| compound | symmetry | system | experiment | functional | remark | result |
|---|---|---|---|---|---|---|
| CdZn4S5 | R3m | - | - | PET-MAD-S 1.6 (machine-learned potential) | - | bulk modulus 70 GPa |
| antifluorite Li2Se | Fm-3m | As substituting for Se, 1 in 16 | - | SevenNet-0 (machine-learned potential) | - | substitution energy 1.95 eV |
| rhombohedral ordered CdS0.5Se0.5 | R3m | - | - | GGA-PBEsol | - | lattice constant a 4.201 Å; lattice constant c 20.62 Å; density 5.310 g/cm³; mean distance to the nearest neighbour 2.546 Å; shortest distance between two atoms 2.517 Å |
| rhombohedral PtTe | R-3m | neutral missing Pt atom (V_Pt), 28-atom cell | - | rev-vdW-DF2 | - | mean outward shift of the defect site's first shell of neighbours -0.272 Å; largest shift of a host atom 0.376 Å |
| trigonal ordered ZnS0.5Se0.5 | P3m1 | neutral O interstitial (O_i), 36-atom cell | - | GGA-PBE | - | largest shift of a host atom 0.454 Å |
| NiPt | R-3m | (11-20) surface, 5.4 Å film | - | GGA-PBEsol | - | mean distance to the nearest neighbour 2.493 Å; distance between the film's outermost nuclei 3.954 Å; shortest distance between two atoms 2.462 Å |
| tetragonal In4AsPN2 | P-42m | - | - | PET-MAD-S 1.6 (machine-learned potential) | - | volume 20.7 Å³ per atom |
| ordered GeS0.25Se0.75 | - | two-dimensional (2D) nanosheet | - | GGA-PBEsol | - | electron affinity 3.40 eV |
| rhombohedral LiAgReI6 | R3 | two-dimensional (2D) nanosheet, 1 layer | - | rev-vdW-DF2 | - | magnetic moment 0.33 μB per atom |
| Mg2Cd2Te3Se | C2 | - | - | GGA-PBEsol | - | volume 32.0 Å³ per atom |
| orthorhombic AgAlO2 | Pna2_1 | (010)-oriented surface, 6.9 Å film | - | r²SCAN | - | electron affinity 4.72 eV |
| trigonal TaMoS3Te | P3m1 | - | - | rev-vdW-DF2 | - | density of states within about 0.4 eV of the Fermi level 0.453 states/eV per atom |
| Ni2ZnO4 | I41/a | - | - | GGA-PBE | - | computed band gap 0.00 eV |
| trigonal Au2Cu | P-3m1 | (0001)-oriented surface, 13.2 Å film | - | DFT-LDA | doubtful: it includes the strain energy of another functional's geometry | surface energy 0.95 J/m² |
| delta-TiH2 | - | (110)-oriented surface, 4.7 Å film | - | GGA-PBEsol | - | density of states within about 0.2 eV of the Fermi level 0.569 states/eV per atom |
| monoclinic HfSn2S4Se2 | Cm | - | - | DFT-LDA | - | electron effective mass 0.84 electron masses |
| orthorhombic IrCo3 | Cmc2_1 | (110)-oriented surface, 13.1 Å film | - | GGA-PBE | - | surface energy 2.67 J/m² |
| cubic CuAl2O4 | Fd-3m | - | formation enthalpy = -1823 kJ/mol (298 K) | WC | doubtful: it includes the strain energy of another functional's geometry | formation energy -2.30 eV per atom |
| Mn2FeNi | P4/mmm | - | - | r²SCAN | - | computed band gap 0.00 eV |
| MgTa2O6 | Pmn21 | (110) surface, 8.9 Å film | - | GGA-PBEsol | - | surface energy 1.48 J/m² |
| chalcopyrite CuInSe2 | I-42d | neutral missing In atom (V_In), 32-atom cell, from the pure elements | - | GGA-PBEsol | - | formation energy 2.33 eV |
| orthorhombic ordered Hf0.25Zr0.25Ti0.5O2 | C222 | neutral missing O atom (V_O) (next to 2 Ti and 1 Zr), 36-atom cell | - | HSE | doubtful: the moment doesn't fit the electron count, so bands are partly filled on this k-mesh | computed widest gap near the Fermi level 3.408 eV; computed gap between filled and empty levels 0.000 eV; net spin moment of the cell 1 μB; largest spin moment on one atom 0.164 μB |
| triclinic TaNb2WO8 | P-1 | - | - | PET-OMAD-S (machine-learned potential) | - | volume 11.5 Å³ per atom |
| monoclinic InGa5As3Sb3 | Cm | - | - | DFT-LDA | doubtful: it includes the strain energy of another functional's geometry | formation energy -0.17 eV per atom |